Q: What does DFT (r2SCAN) give for a S atom occupying an O lattice site in IrCaSr$_{3}$O$_{6}$ (R$\bar{3}$c, no. 167) (1-in-24 replacement)?
A: The energy of substitution is 2.4 eV.

Task: estimate the hybrid DFT (HSE06) result for HgZnBa$_{4}$AsP$_{3}$ (P1, no. 1) (remark: doubtful: it includes the strain energy of another functional's geometry).
Answer: excess enthalpy over a mechanical mixture of P1 Ba$_{4}$Hg$_{2}$AsP$_{3}$ and P1 Ba$_{4}$Zn$_{2}$AsP$_{3}$ 6.511 meV atom⁻¹

Q: What does r²SCAN+SOC give for the TaTi$_{2}$Hf$_{3}$N$_{6}$(010) surface (C2/m, no. 12) (14.0 Å thick film)?
A: The electronic density of states near the Fermi level (within about 0.2 eV) is 0.417 states/eV per atom.

Q: What does HSEsol give for CdCu$_{2}$SiS$_{2}$Te$_{2}$ (Fmm2, no. 42)?
A: The calculated direct band gap is 1.189 eV.

Q: What does PBE0 give for an Ag atom occupying a Mg lattice site (site 3 of 3) in Zn$_{3}$Mg$_{5}$O$_{8}$ (P2/m, no. 10) (1-in-10 replacement)?
A: The calculated energy separation between the highest filled and lowest empty states is 1.861 eV, the cell spin magnetic moment is 1 Bohr magnetons and the largest single-site spin moment (m$_{max}$) is 0.464 Bohr magnetons.

Q: What does DFT (r2SCAN) give for a neutral N interstitial defect in Au$_{9}$MnMg$_{2}$ (P4/mmm, no. 123) (24-atom cell, μ$_{i}$ = μ$_{i}$(pure element))?
A: The E$_{form}$ is 2.5 eV.

Q: What does PET-MAD-S 1.6 (machine-learned potential) give for Ag$_{2}$Y$_{8}$Cd$_{5}$Mg (I4/mmm, no. 139)?
A: The G$_{Hill}$ is 29.48 GPa, the modulus of elasticity (Hill average) is 75.93 GPa, the maximum zone-centre vibrational frequency of the computational cell is 225.2 cm-1, the excess enthalpy over a mechanical mixture of P4/mmm Mg$_{3}$Y$_{4}$Ag and P4/mmm Cd$_{3}$Y$_{4}$Ag is 0.532 meV atom⁻¹, the Poisson's ratio (Voigt–Reuss–Hill average) is 0.288 and the longitudinal wave speed c$_{L}$ in a polycrystal is 4.020 km/s.

Q: What does PET-OMat-S (machine-learned potential) give for a neutral U-on-Co antisite in Ga$_{5}$CoU (P4/mmm, no. 123) (28-atom cell, μ$_{i}$ = μ$_{i}$(pure element))?
A: The E$_{form}$ is 4.6 eV.

Task: estimate the hybrid DFT (HSE06) result for a Cl atom occupying a S lattice site (site 2 of 3) in HgCd$_{3}$S$_{3}$Te (Pmm2, no. 25) (8.33% Cl-doped).
Answer: calculated max. energy gap near E$_{F}$ 0.856 eV and calculated energy separation between the highest filled and lowest empty states 0.000 eV

Q: What does hybrid DFT (HSE06) give for the InNbHf(110) surface (I4mm, no. 107) (17.5 Å thick film)?
A: The electronic density of states near the Fermi level (within about 0.2 eV) is 0.891 states/eV per atom.

Task: estimate the HSE06+D3(BJ) result for Al$_{2}$TiCl$_{8}$ (C2/c, no. 15) (remark: doubtful).
Answer: calculated max. energy gap near E$_{F}$ 2.937 eV

Task: estimate the WC result for Se substituting for Sb in NaBeSb (P63/mmc) (1 in 8) (remark: doubtful: it includes the strain energy of another functional's geometry).
Answer: energy of substitution -0.3 eV

Task: estimate the DFT (r2SCAN) result for the Hf$_{4}$CN$_{3}$(110) surface (P4/mmm, no. 123) (4.5 Å thick film).
Answer: surface energy 1.8 J/m²

Task: estimate the DFT (PBEsol) result for the rutile-type IrO$_{2}$(100) surface (9.0 Å thick film).
Answer: electronic density of states near the Fermi level (within about 0.2 eV) 0.717 states/eV per atom

Q: What does hybrid DFT (HSE06) give for the Cd$_{2}$SeTe(110) surface (I$\bar{4}$2d, no. 122) (8.9 Å thick film)?
A: The electron affinity (EA) is 3.8 eV.

Task: estimate the DFT (PBEsol) result for the (110) surface of Fe5Co2Pt2Ni (P4mm) (3.8 Å film).
Answer: E$_{vac}$ − E$_{F}$ 5.0 eV

Q: What does rVV10 give for a neutral Sc interstitial in BiSc$_{2}$SbTe$_{6}$ (Cm, no. 8) (30-atom cell, μ$_{i}$ = μ$_{i}$(pure element)) (remark: doubtful)?
A: The E$_{form}$ is -1.2 eV.

Task: estimate the PET-MAD-S 1.6 (machine-learned potential) result for a freestanding sheet of SnAsTe$_{3}$ (R3m, no. 160) (1-layer) (remark: doubtful: it includes the strain energy of another functional's geometry).
Answer: ΔE$_{f}$ -0.1 eV per atom

Q: What does DFT (PBEsol) give for a neutral vacancy on the La sublattice in Ru$_{2}$LaGeN (Cmcm, no. 63) (30-atom cell, μ$_{i}$ = μ$_{i}$(pure element))?
A: The E$_{form}$ is 4.7 eV.

Q: What does sX-LDA give for SnZn$_{3}$Si$_{2}$O$_{9}$ (C2, no. 5)?
A: The calculated band gap is 3.5 eV.

Q: What does DFT (PBEsol) give for a thin (100)-oriented layer of CrMoW (approximately 9 Å thick, indexed in the ordered unit cell, with Fe on the outermost Cr sites)?
A: The electronic density of states near the Fermi level (within about 0.2 eV) is 0.833 states/eV per atom, the spin polarization near the Fermi level is -7.67 % and the largest single-site spin moment (m$_{max}$) is 1.290 Bohr magnetons.

Task: estimate the hybrid DFT (HSE06) result for Rb3LuF6 (C2/m).
Answer: ΔE$_{f}$ -3.4 eV per atom

Q: What does BEEF-vdW give for Te substituting for Br in H6AlO4Br (C2/c) (1 in 4) (remark: doubtful: it includes the strain energy of another functional's geometry)?
A: The energy of substitution is 3.0 eV.

Q: What does HISS give for the Au$_{2}$InSb(110) surface (P4/mmm, no. 123) (8.4 Å thick film) (remark: doubtful: it includes the strain energy of another functional's geometry)?
A: The surface energy is 0.4 J/m².

Task: estimate the HSE12s result for the AlAuMgCa(100) surface (C2/m, no. 12) (10.3 Å thick film) (remark: doubtful).
Answer: electronic density of states near the Fermi level (within about 0.2 eV) 0.309 states/eV per atom

Task: estimate the rVV10 result for a freestanding sheet of Ge$_{3}$AsP$_{2}$ (C2/m, no. 12) (2 layers thick).
Answer: hole effective mass m$_{h}$* harmonically averaged over directions 0.848 m₀

Task: estimate the r²SCAN+rVV10 result for a Ni atom occupying a Zn lattice site in Zn$_{2}$Pt$_{7}$Sr$_{3}$ (C2/m, no. 12) (1-in-6 replacement).
Answer: energy of substitution 1.0 eV

Task: estimate the HLE17 result for the PtIr$_{2}$(010) surface (Cmcm, no. 63) (11.6 Å thick film).
Answer: electronic density of states near the Fermi level (within about 0.2 eV) 1.363 states/eV per atom

Task: estimate the PET-OMat-S (machine-learned potential) result for Al$_{6}$CuRu$_{7}$ (P4/mmm, no. 123).
Answer: ΔE$_{f}$ -0.5 eV per atom

Task: estimate the DFT (PBEsol) result for the Hf$_{3}$Sc$_{2}$N$_{4}$(10$\bar{1}$0) surface (P$\bar{3}$m1, no. 164) (8.3 Å thick film).
Answer: surface energy 2.9 J/m²

Q: What does vdW-DF2 give for NiC$_{4}$N$_{2}$H$_{8}$O$_{4}$ (C2/m, no. 12)?
A: The largest single-site spin moment (m$_{max}$) is 1.567 Bohr magnetons.

Task: estimate the OFR2 result for a neutral Co-on-Hf antisite in full-Heusler GaCo$_{2}$Hf (simulation box of 32 atoms).
Answer: electronic density of states near the Fermi level (within about 0.4 eV) 0.482 states/eV per atom, spin polarization near the Fermi level 33.24 %, cell spin magnetic moment 13 Bohr magnetons and largest single-site spin moment (m$_{max}$) 2.075 Bohr magnetons